DFT (r2SCAN) gives neutral hydrogen at an interstitial site (H<sub>i</sub>) in tetragonal LiF (I4/mmm, #139) (biaxially strained by +0.5% in the (001) plane, cell of 32 atoms) a total spin moment m<sub>s</sub> of the cell of 1 μ_B and a maximum local spin moment of 0.260 μ_B.

DFT (PBE) gives substitutional bismuth on the molybdenum site (BiMo) in triclinic WMoSe<sub>4</sub> (P-1, #2) (1 out of 4) (remark: doubtful) a total spin moment m<sub>s</sub> of the cell of 0.250 μ_B and a maximum local spin moment of 0.064 μ_B.

DFT (PBEsol) gives P substituting for O (next to 1 Fe and 3 La) in La3FeO6 (R3) (1 in 18) a total spin moment m<sub>s</sub> of the cell of 14 μ_B and a maximum local spin moment of 3.607 μ_B.

PBEsol+U gives substitutional oxygen on the fluorine site (OF) in trigonal Cs<sub>2</sub>TiF<sub>6</sub> (P-3m1, #164) (8.33% O doping) a total spin moment m<sub>s</sub> of the cell of 1 μ_B and a maximum local spin moment of 0.715 μ_B.

rev-vdW-DF2 predicts that P substituting for S (site 3 of 3) in Hf2S3Se (P3m1) (1 in 12) (remark: doubtful) has a total spin moment m<sub>s</sub> of the cell of 0.007 μ_B and a maximum local spin moment of 0.001 μ_B.

DFT (PBE) gives a neutral indium vacancy (VIn) in cubic InN (F-43m, #216) (supercell size: 32 atoms) a total spin moment m<sub>s</sub> of the cell of 3.074 μ_B and a maximum local spin moment of 0.590 μ_B.

optB86b-vdW predicts that substitutional nitrogen on the oxygen site (NO) (next to 3 O, 2 Ta and 2 Y) in monoclinic YTaO<sub>4</sub> (P2<sub>1</sub>, #4) (1 out of 16) has a total spin moment m<sub>s</sub> of the cell of 0.999 μ_B and a maximum local spin moment of 0.439 μ_B.

DFT (r2SCAN) predicts that a neutral aluminum vacancy (VAl) (3-fold site) in monoclinic La<sub>3</sub>Al<sub>3</sub>N<sub>2</sub>O<sub>6</sub> (Cm, #8) (supercell size: 28 atoms) has a total spin moment m<sub>s</sub> of the cell of 1 μ_B and a maximum local spin moment of 0.304 μ_B.